Y₃Mg₃RhCuZn (space group P6̄, hexagonal) by DFT-r2SCAN => formation energy from the elements -0.4 eV per atom